First-principles data

diamond (carbon), silicon-vacancy complex, charge +1, spin 1/2, about C2h symmetry, nucleus: C with 3 C at 1.51 to 1.53 Å and 1 Si at 2.00 Å, 2.7 Å from the atom with the most spin, mean of 4 alike | r2SCAN on HSE06 geometries (remark: in a test radical the isotropic part was over 25% off the all-electron value) | isotropic ¹³C hyperfine coupling a: 22.5 MHz | axial ¹³C hyperfine coupling b (A∥ = a + 2b): 7.46 MHz
4H-carborundum (P6<sub>3</sub>mc), titanium-on-silicon substitution complexed with an arsenic-on-silicon substitution, 4H polytype, charge 0, spin 1/2, on the hexagonal site of Si and the quasi-cubic site of Si, about Cs symmetry, nucleus: C with 3 Si at 1.89 to 1.91 Å and 1 As at 1.94 Å, 4.96 Å from the atom with the most spin | PBEsol on HSE06 geometries | isotropic ¹³C hyperfine coupling a: 15.4 MHz | axial ¹³C hyperfine coupling b (A∥ = a + 2b): 2.04 MHz | net spin on the atom (in its Voronoi cell): 0.022 electrons